PET-OMat-S+D3(BJ) (machine-learned potential) predicts that In5GaTe2Se4 [Cm] (remark: without LO-TO splitting) has a maximum zone-center phonon frequency (no LO-TO splitting) of 244 cm-1.
SevenNet-0 (machine-learned potential) predicts that Au$_3$CuIn$_2$ [P4mm, #99] (remark: without LO-TO splitting) has a maximum zone-center phonon frequency (no LO-TO splitting) of 148 cm-1.
DFT (PBEsol) predicts that ordered Ta$_{0.5}$Nb$_{0.5}$N [Cmc2$_1$, #36] (remark: without LO-TO splitting) has a maximum zone-center phonon frequency (no LO-TO splitting) of 584 cm-1.
MACE-MPA-0 (machine-learned potential) predicts that ordered Si$_{1.5}$Ge$_{0.5}$C [I$\bar{4}$m2, #119] (remark: without LO-TO splitting) has a maximum zone-center phonon frequency (no LO-TO splitting) of 685 cm-1.
PET-OMat-S (machine-learned potential) gives AuCuSn$_2$ [P$\bar{3}$m1, #164] (remark: without LO-TO splitting) a maximum zone-center phonon frequency (no LO-TO splitting) of 201 cm-1.
MACE-MPA-0 (machine-learned potential) predicts that Fe2GeSi [Pmn21] (remark: without LO-TO splitting) has a maximum zone-center phonon frequency (no LO-TO splitting) of 326 cm-1.
MACE-MPA-0 (machine-learned potential) predicts that Ta$_2$VC$_3$ [P$\bar{3}$m1, #164] (remark: without LO-TO splitting) has a maximum zone-center phonon frequency (no LO-TO splitting) of 634 cm-1.
MACE-MPA-0 (machine-learned potential) predicts that Ge2SiC3 [Cm] (remark: without LO-TO splitting) has a maximum zone-center phonon frequency (no LO-TO splitting) of 795 cm-1.
MACE-MPA-0 (machine-learned potential) predicts that HfCoNiSi$_2$ [I$\bar{4}$m2, #119] (remark: without LO-TO splitting) has a maximum zone-center phonon frequency (no LO-TO splitting) of 478 cm-1.
MACE-MPA-0 (machine-learned potential) gives IrCu [P-6m2] (remark: without LO-TO splitting) a maximum zone-center phonon frequency (no LO-TO splitting) of 215 cm-1.
DFT (PBE) predicts that Fe$_2$Co$_3$Al [P4/mmm, #123] (remark: without LO-TO splitting) has a maximum zone-center phonon frequency (no LO-TO splitting) of 345 cm-1.
DFT (PBEsol) gives ordered Sn$_{0.5}$Ge$_{0.5}$S$_{0.5}$Se$_{0.5}$ [R3m, #160] (remark: doubtful: it relaxed to a cell whose proportions differ from the given one's by over 8%; without LO-TO splitting) a maximum zone-center phonon frequency (no LO-TO splitting) of 205 cm-1.
DFT (LDA) gives In2TeSe [R3m] (remark: without LO-TO splitting) a maximum zone-center phonon frequency (no LO-TO splitting) of 215 cm-1.
PET-OMAD-S (machine-learned potential) predicts that TiSiC$_2$ [P6$_3$mc, #186] (remark: without LO-TO splitting) has a maximum zone-center phonon frequency (no LO-TO splitting) of 784 cm-1.
PET-OMat-S (machine-learned potential) gives W$_5$Mo$_2$ [C2/m, #12] (remark: without LO-TO splitting) a maximum zone-center phonon frequency (no LO-TO splitting) of 233 cm-1.
PET-OMat-S (machine-learned potential) gives Pb$_4$CdSTe$_4$ [R3m, #160] (remark: without LO-TO splitting) a maximum zone-center phonon frequency (no LO-TO splitting) of 181 cm-1.
MACE-MPA-0 (machine-learned potential) gives V$_2$RuCoSi$_2$ [Pmn2$_1$, #31] (remark: without LO-TO splitting) a maximum zone-center phonon frequency (no LO-TO splitting) of 425 cm-1.
DFT (LDA) predicts that ordered Sn$_{0.5}$Ge$_{0.5}$Se$_{0.5}$Te$_{0.5}$ [R3m, #160] (remark: without LO-TO splitting) has a maximum zone-center phonon frequency (no LO-TO splitting) of 173 cm-1.
DFT (PBEsol) predicts that CdSnSb$_2$ [R3m, #160] (remark: without LO-TO splitting) has a maximum zone-center phonon frequency (no LO-TO splitting) of 181 cm-1.
SevenNet-0 (machine-learned potential) gives CoCuAl$_2$ [P4/mmm, #123] (remark: without LO-TO splitting) a maximum zone-center phonon frequency (no LO-TO splitting) of 311 cm-1.
MACE-MPA-0 (machine-learned potential) predicts that MnFe$_2$ [P$\bar{3}$m1, #164] (remark: without LO-TO splitting) has a maximum zone-center phonon frequency (no LO-TO splitting) of 213 cm-1.
DFT (PBEsol) predicts that Hf$_4$CN [Cmmm, #65] (remark: without LO-TO splitting) has a maximum zone-center phonon frequency (no LO-TO splitting) of 640 cm-1.
DFT (LDA) gives Ga$_2$AsBi [P3m1, #156] (remark: without LO-TO splitting) a maximum zone-center phonon frequency (no LO-TO splitting) of 250 cm-1.
SevenNet-0+D3(BJ) (machine-learned potential) predicts that Sn3S4Se2 [C2/m] (remark: without LO-TO splitting) has a maximum zone-center phonon frequency (no LO-TO splitting) of 277 cm-1.
PET-OMat-S (machine-learned potential) gives ordered NbAs$_{0.5}$P$_{0.5}$ [Imm2, #44] (remark: without LO-TO splitting) a maximum zone-center phonon frequency (no LO-TO splitting) of 358 cm-1.
EAM (force field) predicts that Co$_3$Pd$_4$ [C2/m, #12] (remark: without LO-TO splitting) has a maximum zone-center phonon frequency (no LO-TO splitting) of 245 cm-1.
SevenNet-l3i5+D3(BJ) (machine-learned potential) predicts that CdInAlO$_4$ [R3m, #160] (remark: without LO-TO splitting) has a maximum zone-center phonon frequency (no LO-TO splitting) of 669 cm-1.
PET-OMat-S (machine-learned potential) predicts that ordered Ga$_{0.5}$Al$_{0.5}$P$_{0.5}$Sb$_{0.5}$ [P3m1, #156] (remark: without LO-TO splitting) has a maximum zone-center phonon frequency (no LO-TO splitting) of 396 cm-1.
PET-MAD-S 1.6 (machine-learned potential) predicts that AuBiTe4 [P2/m] (remark: without LO-TO splitting) has a maximum zone-center phonon frequency (no LO-TO splitting) of 165 cm-1.
DFT (PBEsol) predicts that ordered PbSn$_2$Se$_{1.5}$Te$_{1.5}$ [P2/m, #10] (remark: without LO-TO splitting) has a maximum zone-center phonon frequency (no LO-TO splitting) of 144 cm-1.
MACE-MPA-0 (machine-learned potential) gives InGaBi2 [P3m1] (remark: without LO-TO splitting) a maximum zone-center phonon frequency (no LO-TO splitting) of 155 cm-1.
PET-OMAD-S (machine-learned potential) gives Sb4Se3Te3 [P-1] (remark: without LO-TO splitting) a maximum zone-center phonon frequency (no LO-TO splitting) of 179 cm-1.